Simulation summary

| Compound | Case | Method | Remark | Result |
|---|---|---|---|---|
| clean Mo(110) | C atom (in C2H6Si; bonded to 3 H and Si) of the adsorbed product of the step SiMe3* → SiMe2* + Me* (earlier: SiMe3(NMe2) dissociates at its bond to NMe2), coverage 0.89 per nm² | PBEsol ΔSCF on r2SCAN+rVV10 geometries | its lab check passed, but had no case like this; the product may have lower forms | carbon 1s electron binding energy below the Fermi level after calibration against a single experimental peak 283.99 eV |
| m-hafnium oxide | Ti replacing Hf next to interstitial O, in its lowest form at each charge | HSE06 hybrid DFT | the supercell may bias an open shell's anisotropy; not checked against measurements | lowest of the three principal elastic dipole components, charge +1, Fermi level pinned to the VBM (positive = lattice dilation) -8.0 eV; second-largest principal value of the elastic dipole tensor P_ij at q = +1 with the Fermi level at the valence band edge (positive sign for expansion) 4.9 eV; largest eigenvalue of the defect force-dipole tensor at charge +1, with the Fermi level at the valence band edge (positive when the defect expands the lattice) 7.0 eV |
| hydroxylated α-Al2O3(0001), with 15.3 bridging OH per nm² | C atom (in C8H8O2Ru; bonded to 2 H and 2 C; one of 2 alike) of the adsorbed product of the step Ru(chd)(CO)3 → Ru(chd)(CO)2* + CO (chd = 1,3-cyclohexadiene), coverage 0.73 per nm² | PBEsol ΔSCF on r2SCAN+rVV10 geometries | not checked against measurements; the product may have lower forms | core-level C 1s binding-energy shift (relative to C bonded to 2 H and 2 C in gaseous Ru(chd)(CO)3) -1.38 eV |
| amorphous InGaZnO4 with 6.9 OH/nm² | reaction MoO2Cl2 → MoO2Cl* + Cl* at a full inhibitor layer of butanethiol (bound by BuSH + OH* → C4H9S* + H2O; 5.2 per nm²), less one molecule per cell,, 1.16 nm² cell | r2SCAN+rVV10 | not checked against measurements; one patch of a glass that a learned potential made; the slab has a lower form | E(adsorbed products) − E(separated reactants) -1.14 eV |
| ring opening of adsorbed cyclo[CHCHCHCHCHCHCHCH] to adsorbed CHCHCHCHCHCHCHCH on Cu(111) | - | harmonic transition-state theory on RPBE//rev-vdW-DF2 | only an estimate, as no saddle converged; the reactant is unbound in this method, so this means little | log10 of the rate constant of the forward reaction in s⁻¹ at 200 °C -8.1; log10 of the rate constant of the forward reaction in s⁻¹ at 300 °C -4.4; log10 of the rate constant of the forward reaction in s⁻¹ at 400 °C -1.7 |
| α-cristobalite SiO2(101) with 4.9 Q³ silanols/nm² | C atom (bonded to 2 H, O and C; one of 4 alike) of intact adsorbed Ti(OEt)4, coverage 0.61 per nm² | HSE06 ΔSCF on r2SCAN+rVV10 geometries | not checked against measurements | core-level C 1s binding-energy shift (relative to C bonded to 2 H, O and C in gaseous Ti(OEt)4) -0.47 eV |
| amorphous TiO2 with 4.1 OH/nm² | tricarbonyl(trimethylenemethane)ruthenium adsorbed on a full inhibitor layer of bis(dimethylamino)dimethylsilane (bound by SiMe2(NMe2)2 + H* → SiC4H12N* + C2H7N; 2.0 per nm²), less one molecule per cell,, 1.46 nm² cell, gas at 10 Pa | transition-state theory on rev-vdW-DF2//r2SCAN+rVV10 | not checked against measurements; one patch of a glass that a learned potential made; with estimated vibrations | common logarithm of the fraction of sites occupied by the intact molecule at equilibrium at 250 °C, disregarding reactions -8.6 |
| CH3CH(CH3)OH* on W(110) | - | detailed balance with unit sticking on r2SCAN+rVV10//rev-vdW-DF2 | the same calculation in rev-vdW-DF2 missed its lab check on binding energies | log10 of the rate constant for desorption in s⁻¹ at 200 °C 4.3; log10 of the rate constant for desorption in s⁻¹ at 300 °C 6.3; log10 of the rate constant for desorption in s⁻¹ at 400 °C 7.8 |